First-principles data

Crystal	Symmetry	Case	Theory	Remark	Enthalpy of formation [eV per atom]
Pt9Pd2Mn	P4/mmm	-	PBEsol	-	-0.1
Pb2Mg2SSe3	P3m1	-	MS1	-	-0.8
Cu3AgMo2Ta2	P4mm	-	PBEsol	-	0.2
Zn3MgSeTe3	P3m1	-	PET-MAD-S 1.6 (machine-learned potential)	-	-0.7
Ga6As5Sb	Pm	-	PBEsol	-	-0.3
Mn2LaGeSi	I4mm	-	PBEsol	-	-0.5
VAuF6	R-3	-	WC	-	-2.2
Ba5Sr3Ca2Zn2	I4mm	I4mm order with 53% unlike pairs	HSE06	doubtful: it includes the strain energy of another functional's geometry	0.0
ZnHg2Cd3Te6	P3m1	-	PBEsol	-	-0.3
Ga3Pd2RhY3	P-62m	-	PBEsol	-	-0.9
copper(I) hexafluoroantimonate (CuSbF6)	P-31c	-	SevenNet-l3i5 (machine-learned potential)	doubtful: it includes the strain energy of another functional's geometry	-2.0
In4AsSb3	I-42m	-	LAK	-	-0.4
Hf2VSe3Te3	P3m1	-	r2SCAN+rVV10	-	-1.0
CsNa2PSe4	I-42m	-	PET-MAD-S 1.6+D3(BJ) (machine-learned potential)	-	-1.0
AuPtTaMg	I-4m2	-	PET-OMat-S (machine-learned potential)	-	-0.5
GaB7N8	Imm2	-	vdW-DF-cx	doubtful: it includes the strain energy of another functional's geometry	-1.1
Ti2Co3Al3	P4mm	-	MACE-MPA-0 (machine-learned potential)	-	-0.4
Y3Ga2SiGe	Cm	-	PBEsol	-	-0.8
AgPd2S4	P2/m	-	TPSS	doubtful: it includes the strain energy of another functional's geometry	-0.1
Ag5SbO4Te	P4/nmm	-	r2SCAN	doubtful: two programs disagree under PBEsol	-0.6
MgCaSrH6	P3m1	-	r2SCAN	-	-0.5
In4Cu2AsPSe4	C222	-	PET-OMAD-S (machine-learned potential)	-	-0.3
Al2CoPt2MnTi2	C2	-	PBEsol	not the ground state	-0.7
Zn2PtY3	P-3m1	-	LAK	doubtful: it includes the strain energy of another functional's geometry	-0.7